Calculated properties

crystal & case & method & result \\
\hline
the reactant complex of the gas-phase abstraction Ir(EtCp)(CO)2 + Cl → Ir(cyclo[C(CHCH3)CHCHCHCH])(CO)2 + HCl & doublet & ωB97X-D3(BJ) & ΔS with respect to the free reactants at 298 K and 1 bar -121.9 J/(mol K); internuclear distance R(Ir–Cl) of the additional bond between the two reactant fragments 2.66 angstrom; Mayer bond order of the additional Ir–Cl bond between the two reactants 0.57; total Hirshfeld charge of the reactant 1 fragment 0.40 e; net spin population on the first reactant fragment 0.70 \\
the reactant complex of the gas-phase abstraction Ru(EtCp)(dmpd) + F → Ru(cyclo[C(CHCH3)CHCHCHCH])(dmpd) + HF & doublet; dmpd: 2,4-dimethylpentadienyl & ωB97X-D3(BJ) & ΔS with respect to the free reactants at 298 K and 1 bar -109.7 J/(mol K); internuclear distance R(Ru–F) of the additional bond between the two reactant fragments 1.97 angstrom; Mayer bond order of the additional Ru–F bond between the two reactants 0.63; total Hirshfeld charge of the reactant 1 fragment 0.35 e; net spin population on the first reactant fragment 0.92 \\
the reactant complex of the gas-phase protolysis Ga(CH3O)2(CH3) + CH3OH → Ga(CH3O)3 + CH4 & singlet & ωB97X-D3(BJ) & ΔS with respect to the free reactants at 298 K and 1 bar -157.6 J/(mol K); total Hirshfeld charge of the reactant 1 fragment -0.20 e \\
complex of WH$_{4}$(O) with AlH$_{2}$Cl formed when WH$_{3}$(O)Cl and AlH$_{3}$ exchange ligands in the gas phase & singlet & ωB97X-D3(BJ) & ΔS with respect to the free reactants at 298 K and 1 bar -155.0 J/(mol K); internuclear distance R(W–Al) of the additional bond between the two reactant fragments 2.73 angstrom; Mayer bond order of the additional W–Al bond between the two reactants 0.24; internuclear distance R(W–H) of the additional bond between the two reactant fragments 1.81 angstrom; Mayer bond order of the additional W–H bond between the two reactants 0.62; internuclear distance R(O–Al) of the additional bond between the two reactant fragments 1.85 angstrom \\
the product complex of the gas-phase protolysis Pt(MeCp)(CH3)3 + PH3 → Pt(CH3)3(PH2) + MeCpH & singlet; MeCpH: 1-methylcyclopentadiene & ωB97X-D3(BJ) & ΔS with respect to the free reactants at 298 K and 1 bar -163.3 J/(mol K); internuclear distance R(C–P) of the additional bond between the two reactant fragments 4.49 angstrom; Mayer bond order of the additional C–P bond between the two reactants 0.15; total Hirshfeld charge of the reactant 1 fragment 0.19 e \\
product complex (PC) for the ligand exchange RhCl(PF3)2(g) + SiH(CH3)3(g) → RhH(PF3)2(g) + SiCl(CH3)3(g) & singlet & ωB97X-D3(BJ) & ΔS with respect to the free reactants at 298 K and 1 bar -157.0 J/(mol K); internuclear distance R(P–H) of the additional bond between the two reactant fragments 2.21 angstrom; Mayer bond order of the additional P–H bond between the two reactants 0.18; total Hirshfeld charge of the reactant 1 fragment -0.15 e \\
reactant complex for gas-phase abstraction from Pt(CH$_{3}$)$_{2}$(CO)$_{2}$ by OH to give Pt(CH$_{2}$)(CH$_{3}$)(CO)$_{2}$ and H$_{2}$O & doublet & ωB97X-D3(BJ) & ΔS with respect to the free reactants at 298 K and 1 bar -125.9 J/(mol K); internuclear distance R(Pt–O) of the additional bond between the two reactant fragments 2.19 angstrom; Mayer bond order of the additional Pt–O bond between the two reactants 0.66; total Hirshfeld charge of the reactant 1 fragment 0.27 e; net spin population on the first reactant fragment 0.56 \\
reactant complex for gas-phase abstraction from RuH$_{2}$(PF$_{3}$)$_{4}$ by CH$_{3}$ to give RuH(PF$_{3}$)$_{4}$ and CH$_{4}$ & doublet & ωB97X-D3(BJ) & ΔS with respect to the free reactants at 298 K and 1 bar -86.6 J/(mol K); total Hirshfeld charge of the reactant 1 fragment -0.01 e; net spin population on the first reactant fragment 0.05 \\
the product complex of the gas-phase protolysis Mo(CH2CHCH2)Cp(CO)2 + HBr → MoCpBr(CO)2 + CH3CHCH2 & singlet & ωB97X-D3(BJ) & ΔS with respect to the free reactants at 298 K and 1 bar -143.1 J/(mol K); total Hirshfeld charge of the reactant 1 fragment 0.26 e \\
intermediate in the gas-phase protonolysis reaction Mo(NH$_{2}$)$_{3}$Cl$_{2}$ + NH$_{3}$ → Mo(NH$_{2}$)$_{4}$Cl + HCl & doublet, whose only reacting bonds are the old H-N and the new Mo-N, off the path & ωB97X-D3(BJ) & ΔS with respect to the free reactants at 298 K and 1 bar -139.7 J/(mol K); total Hirshfeld charge of the reactant 1 fragment -0.16 e; net spin population on the first reactant fragment 0.98 \\
reactant complex of the gas-phase protolysis Ta(N(CH$_{3}$)$_{2}$)5 + H$_{2}$O$_{2}$ → Ta(N(CH$_{3}$)$_{2}$)4(OOH) + HN(CH$_{3}$)$_{2}$ & singlet & ωB97X-D3(BJ) & ΔS with respect to the free reactants at 298 K and 1 bar -182.2 J/(mol K); total Hirshfeld charge of the reactant 1 fragment -0.07 e \\
the product complex of the gas-phase ligand exchange TiCpCl3 + Zn(C2H5)2 → Ti(C2H5)CpCl2 + Zn(C2H5)Cl & singlet & ωB97X-D3(BJ) & ΔS with respect to the free reactants at 298 K and 1 bar -196.6 J/(mol K); length of the shorter additional bond between the reactants (Cl-Zn) 2.78 angstrom; Cl–Zn Mayer bond order (shorter extra bond linking the reactants) 0.15; chlorine–zinc interatomic distance (longer additional reactant–reactant bond) 2.80 angstrom; bond order (Mayer) of the longer extra chlorine–zinc bond joining the two reactants 0.14; total Hirshfeld charge of the reactant 1 fragment -0.11 e \\